Simulation summary

Li4Sc3PuS8 (R-3m) by r2SCAN meta-GGA → nearest neighbours (Li–S) 2.60 Å, nearest neighbours (Sc–S) 2.60 Å, nearest neighbours (Pu–S) 2.73 Å
Sr6Mg2N (Fm-3m) by r2SCAN meta-GGA → nearest neighbours (Sr–N) 2.60 Å, nearest neighbours (Sr–Mg) 3.91 Å
SrNi9P5 (P63/mmc) by r2SCAN meta-GGA → nearest neighbours (Ni–P) 2.13 Å, nearest neighbours (Sr–P) 3.30 Å
La2Pd4BiAs3 (P-4m2) by r2SCAN meta-GGA → nearest neighbours (Pd–As) 2.44 Å, nearest neighbours (Pd–Bi) 2.74 Å, nearest neighbours (La–As) 3.28 Å
C14H13Cl2NO4 (P-1) by r2SCAN+rVV10 → nearest neighbours (C–Cl) 1.74 Å
Mn2Fe4GeSi (R-3m) by r2SCAN meta-GGA → nearest neighbours (Mn–Fe) 2.41 Å, nearest neighbours (Fe–Si) 2.45 Å, nearest neighbours (Fe–Ge) 2.48 Å
Hf2IrCu (P4/mmm) by r2SCAN meta-GGA → nearest neighbours (Hf–Cu) 2.81 Å, nearest neighbours (Hf–Ir) 2.81 Å
CaIn2F8 (C2/m) by r2SCAN meta-GGA → nearest neighbours (In–F) 2.01 Å, nearest neighbours (Ca–F) 2.19 Å
ordered Ba1.5Ca3.5Ga2 (C2/m) by r2SCAN meta-GGA → nearest neighbours (Ca–Ga) 3.13 Å, nearest neighbours (Ba–Ga) 3.62 Å
LaPt2Al (P63/mmc) by r2SCAN meta-GGA → nearest neighbours (Pt–Al) 2.60 Å, nearest neighbours (La–Pt) 3.14 Å
Ca4SiP (P4/mmm) by r2SCAN meta-GGA → nearest neighbours (Ca–P) 3.02 Å, nearest neighbours (Ca–Si) 3.03 Å
WFeB3 (Cmcm) by r2SCAN meta-GGA → nearest neighbours (B–B) 1.76 Å, nearest neighbours (Fe–B) 2.07 Å, nearest neighbours (W–B) 2.34 Å